Computed values

formula  system  theory  remark  shortest distance from the molecule's H to the surface's W [Å]  height of the precursor's Mo above the undisturbed layer's top heavy atom [Å]  net Bader charge of the adsorbed molecule [e]
clean W(110) surface  bis(ethylbenzene)molybdenum adsorbed on a full inhibitor layer of aniline (bound by aniline → C6H6N* + ½ H2; 2.7 per nm²), less one molecule per cell,, 1.48 nm² cell  r²SCAN+rVV10  crowded by its periodic images  2.92  3.2  0.02